Simulation summary

gallium zinc oxide (amorphous, 1 Ga per 1 Zn), Zn atom (bonded to 4 O at 1.86 to 2.11 Å), pristine structure from quench run 4 | HSE06 on r²SCAN geometries (remark: such values missed their lab check; a learned potential made the glass) | ⁶⁷Zn C_Q -33.9 MHz
gaseous SiMe3(OPh), name: trimethyl(phenoxy)silane | binary-encounter-Bethe (BEB) theory on G0W0 levels//ωB97X-D3(BJ) (remark: not checked against measurements) | Maxwellian electron-impact ionization rate coefficient at Te = 2 eV 7.8e-16 m³/s | Maxwellian electron-impact ionization rate coefficient at Te = 3 eV 6e-15 m³/s | Maxwellian electron-impact ionization rate coefficient at Te = 5 eV 3.8e-14 m³/s | Maxwellian electron-impact ionization rate coefficient at Te = 10 eV 2e-13 m³/s
amorphous In-Ga-Zn-O (In:Ga:Zn = 3:2:1), O atom (bonded to 2 In and 1 Ga; 3.62 Å from the defect) at interstitial H (charge -1; as a hydroxyl; nearest metals Ga at 2.4 Å, In at 2.7 Å, Ga at 2.8 Å, Ga at 3.0 Å and Ga at 3.0 Å) | DFT (r2SCAN) (remark: such values missed their lab check; a learned potential made the glass; metals trap two of the electrons, and in HSE06 such forms are almost never as stable as charge +1) | ¹⁷O quadrupole coupling C_Q (eQV_zz/h) 5.39 MHz | asymmetry parameter η of the electric field gradient tensor 0.55
the reaction SiClI* → SiI* + Cl* on Co/Si-terminated CoSi2(110) | rev-vdW-DF2 (remark: this method missed its lab check; the barrier may be too low, as DFT didn't follow the whole path) | activation energy from the adsorbed reactant 0.40 eV